First-principles data

Task: estimate the PBEsol+D3 result for monoclinic Au2GeSe3 [No. 9].
Answer: calculated electronic band gap 0.7 eV

Task: estimate the DFT (r2SCAN) result for cubic TiTaWCo [No. 216].
Answer: C44 87.16 GPa, Poisson's ratio (Voigt–Reuss–Hill average) 0.301, longitudinal wave speed c_L in a polycrystal 5.188 km s⁻¹, transverse acoustic velocity v_T in polycrystalline form 2.768 km s⁻¹ and Debye temperature Θ_D from the average sound velocity 373.8 K

Task: estimate the PET-OMat-S (machine-learned potential) result for orthorhombic Ta2NbB4 [No. 71].
Answer: volume per atom 10 Å³ per atom

Task: estimate the PET-OMat-S (machine-learned potential) result for orthorhombic W4IrRh3 [No. 42].
Answer: formation energy from the elements -0.2 eV atom⁻¹

Q: What does WC give for PbLiSeF [P4/nmm]?
A: The min. optical phonon freq. at Γ (imag. as negative) is 39.32 cm-1.

Task: estimate the PBEsol+DMFT result for hexagonal MoSi2 (ε_biax = -0.8% in the (10-10) plane).
Answer: calculated electronic band gap 0.0 eV

Task: estimate the DFT-PBEsol result for hexagonal Ni2Ge [No. 194].
Answer: volume per atom 11 Å³ per atom

Q: What does MACE-MPA-0 (machine-learned potential) give for WMnFeGa [F-43m] (remark: without LO-TO splitting)?
A: The highest-frequency Γ mode without LO–TO splitting is 253 cm-1.

Q: What does SevenNet-0 (machine-learned potential) give for cubic TiRhCoCd [No. 216]?
A: The bulk modulus B is 151 GPa.

Task: estimate the DFT (r2SCAN) result for trigonal Sr6Pt2Au [No. 162] (ε_biax = -1.2% in the (0001) plane).
Answer: lattice strain Δd/d_0 of the (0001) planes 1.075 %

Q: What does DFT (r2SCAN) give for monoclinic Ta2AlWN2 [No. 11]?
A: The DOS near E_F (about ±0.4 eV) is 0.375 states/eV per atom.

Task: estimate the SOGGA result for tetragonal PdNiInSn [No. 99] (under uniaxial strain of -3.6% in the [001] direction).
Answer: volume per atom 17 Å³ per atom

Task: estimate the rVV10 result for monoclinic C8H2Cl4O4 [No. 12].
Answer: density ρ 2.002 g/cm³, average nearest-neighbor distance 1.352 angstrom, lattice parameter a 8.203 angstrom, b lattice parameter 11.22 angstrom, c-axis lattice parameter 5.489 angstrom and β angle of the conventional unit cell 94.07 deg

Q: What does DFT-PBEsol give for tetragonal Ca4AsS2Cl [No. 139]?
A: The volume per atom is 24 Å³ per atom.

Task: estimate the DFT-PBEsol result for cubic TbCu4Au [No. 216].
Answer: volume per atom 14 Å³ per atom

Q: What does MACE-MPA-0 (machine-learned potential) give for VCrGaC [P-3m1]?
A: The bulk modulus B is 166 GPa.